Computed values

formula & symmetry & case & functional & remark & result \\
\hline
N_O defect in a-In-Ga-Zn-O with a cation ratio of In:Ga:Zn = 2:1:2 & - & at an O site with original bond lengths of 1.78 and 1.91 Å (Ga–O) and 2.15 Å (In–O) & DD-PBE0 & a learned potential made the glass; not checked against measurements, and a related check on crystals missed; one site in one model & (+1/-1) charge transition level below the CBM 0.76 eV; (+1/-1) charge transition level above the VBM 2.45 eV \\
clean W(100) surface & - & one impact of a neutral 25 eV He atom, projectile launched perpendicular to the surface, aimed to miss one top-layer tungsten atom by 1.46 Å and another by 1.59 Å, 0 K target, depths taken from the highest host atom, negative above it & r²SCAN molecular dynamics & one trajectory, not a mean & increase in potential energy at t = 12.5 fs 13.18 eV; increase in potential energy at t = 15.7 fs 9.27 eV; increase in potential energy at t = 34.3 fs 10.11 eV; increase in potential energy at t = 44.2 fs 21.21 eV; increase in potential energy at t = 52.7 fs 8.92 eV; increase in potential energy at t = 78.7 fs 10.24 eV \\
a-SiO$_{2}$ in the dried state (surface concentration of free OH: 1.4/nm²) with Si sites that are strained and exposed & - & reaction GeH4 → GeH3* + H* (with the H going to the surface's O, opening one of the surface's Si-O bonds), 1.45 nm² of surface per supercell & ωB97M-V//r²SCAN+rVV10 & r2SCAN+rVV10 missed its lab check on barriers; one patch of a glass that a learned potential made; the slab has a lower form & ΔE‡ (from the adsorbed state) 1.56 eV; transition-state energy relative to the separated reactants 1.21 eV \\
gas-phase reaction AlHI2 → AlI2 + H & - & - & r²SCAN-D4//PBE0-D3(BJ) & not checked against measurements & enthalpy of reaction at 298 K 316.7 kJ/mol \\
wurtzite GaN with Mg on 6.25% of the cation sites and compensating vacancies on 2.08% of the N sites & - & stress-free, one quasi-random Ga45Mg3N47 cell, single domain & HSE06 & not checked against measurements & elastic tensor component C$_{11}$ 332 GPa; elastic tensor component C$_{12}$ 125 GPa; elastic tensor component C$_{13}$ 94 GPa; elastic tensor component C$_{33}$ 364 GPa; elastic tensor component C$_{44}$ 91 GPa \\
interstitial O in amorphous InGaZnO4 (cooled at 270 K/ps) & - & at a site where it rests at charge 0 as a peroxide ion, with O bonded to Ga at 1.84 Å, Zn at 2.01 Å, and O bonded to In at 2.13 Å & HISS & a learned potential made the glass; not checked against measurements, and a related check on crystals missed; a single hole may be bound too weakly; one site in one model; a lower form of another sort isn't counted & effective correlation energy U_eff -0.33 eV \\
cubic TiN & Fm$\bar{3}$m, #225 & substitutional Mn on the Ti site at the maximum of the generalized stacking fault energy (GSFE) curve for 1/2[1$\bar{1}$0] slip on the (110) plane & r2SCAN & - & magnetic moment of Mn at the site nearest the fault plane 3.63 Bohr magnetons; local magnetic moment on Mn in the bulk-like region away from the fault 3.86 Bohr magnetons \\
atomic nitrogen adsorbed on molybdenum (110) with NH preadsorbed at 7.1 per nm² & - & slab area 1.12 × 10⁻¹⁴ cm² per cell & optB88-vdW//rev-vdW-DF2 & the same calculation in rev-vdW-DF2 missed its lab check on clean surfaces; the layer has a lower arrangement that the search missed; the search may have missed a lower arrangement of the layer & formation energy (reference species: NH$_{3}$(g), H$_{2}$(g)) -0.79 eV; change in adsorption energy relative to the clean surface (positive = weaker binding) 0.22 eV \\
solution-phase exchange [NbO(OH)4(H2O)]⁻ + H4SiO4 ⇄ [NbO(H3SiO4)(OH)3(H2O)]⁻ + H2O (solvent: water) & - & ligand, in any protonation state: silicate & ωB97M-V/SMD//B3LYP-D4 with 12 explicit outer waters & not checked against measurements, and ωB97M-V/SMD's mean absolute error on binding constants is 1.8 log units & base-10 logarithm of the equilibrium constant at 25 °C 1.8; Δ$_{r}$G° at 25 °C -10.0 kJ/mol \\
gas-phase reaction [Sr(acac)2]2 → 2 Sr(acac)2 & - & acac: acetylacetonato & PBE0-D3(BJ) & not checked against measurements & Δ$_{diss}$H(298 K) 168.0 kJ/mol; ΔS of reaction at T = 298 K and p = 1 bar 183 J/(mol K) \\
amorphous InZnO_x with In/Zn = 1/1 (atomic ratio) & - & - & r2SCAN & a learned potential made the glass & share of linked metal-oxygen polyhedra that share a corner 77 %; share of linked metal-oxygen polyhedra that share an edge 22 %; share of linked metal-oxygen polyhedra that share a face 0 % \\
gaseous trimethylsilane (SiHMe3) & - & Si atom (bonded to H and 3 C), isolated, in vacuum & r²SCAN+rVV10 & - & bond distance R(Si–H) 1.49 angstrom; bond distance R(Si–C) 1.87 angstrom \\
hydroxylated m-HfO$_{2}$($\bar{1}$11) slab with 2.3 singly coordinated and 2.3 bridge-bonded OH groups per nm² of surface & - & B atom (in B2H6; bonded to 3 H, and to O of the surface) of reacted B2H6 (rearranged), at a coverage of 0.76/nm² & PBEsol ΔSCF on r²SCAN+rVV10 geometries & not checked against measurements; other products may be lower & B 1s binding energy shift relative to B bonded to 4 H and B in gas-phase B$_{2}$H$_{6}$ -1.31 eV \\
gas-phase dissociative ionization e⁻ + ZnCl2(SMe2) → ZnCl(SMe2) + Cl⁺ + 2 e⁻ & - & - & r²SCAN-D4//ωB97X-D3(BJ) & not checked against measurements & 0 K thermochemical limit for the reaction 17.58 eV \\
cleavage of the Mo(CO)–H bond in gas-phase MoH(CO) & - & - & r²SCAN-D4//ωB97X-D3(BJ) & not checked against measurements & dissociation energy at 0 K 2.70 eV \\
amorphous-like RuO$_{2}$ layer on Ru(0001) with 3.8 surface OH per nm² (modelling Ru's native oxide) & - & HfCl4 adsorbed on a full inhibitor layer of (dimethylamino)trimethylsilane (bound by SiMe3(NMe2) + H* → SiC3H9* + C2H7N; 2.5 per nm²), less one molecule per cell,, 1.57 nm² of surface per supercell & rev-vdW-DF2//r²SCAN+rVV10 & not checked against measurements; its electronic state is in doubt; one patch of a glass that a learned potential made & molecular E$_{ads}$, negative for exothermic adsorption -2.12 eV \\